DFT results

Crystal	Space group	Theory	Remark	Compression modulus [GPa]
Ti4Mn2Rh4Au2AlGa3	Fmm2	PET-OMat-S (machine-learned potential)	-	172
Co2Pt2Ni5 intermetallic	C2/m	DFT-PBEsol	-	241
Co2Cu2Al	I4/mmm	DFT (LDA)	-	207
Ba2TiSnO6 (barium titanium tin oxide)	Fm-3m	DFT (r2SCAN)	-	169
YPt2Cu intermetallic	I4/mmm	MACE-MPA-0 (machine-learned potential)	-	143
CsAuClF2	C2/m	DFT-PBEsol	-	10
RuPb2 intermetallic	P4_2/mnm	PET-MAD-S 1.6 (machine-learned potential)	-	76
ordered LiBa0.5Sr0.25Ca0.25P	C2/m	SevenNet-0 (machine-learned potential)	-	45
NaMg2AlSeS3	Cm	DFT-PBEsol	-	43
Zn4Cd6SeSTe8	P1	PET-MAD-S 1.6 (machine-learned potential)	-	44
Ti6CuAl2 intermetallic	P-62m	DFT-PBEsol	-	127
Ni5As (nickel arsenide)	C2/m	DFT-PBEsol	-	205
K2LiAlP2 (potassium lithium aluminum phosphide)	Ibam	PET-OMAD-S (machine-learned potential)	-	30
ScBi2SeS3Cl	Cm	PET-OMat-S (machine-learned potential)	doubtful: it relaxed to a cell whose proportions differ from the given one's by over 8%	30
Ni3PdCu intermetallic	Cmcm	DFT-PBEsol	-	207
Sn2Se3 (tin selenide)	P-3m1	optB88-vdW	-	37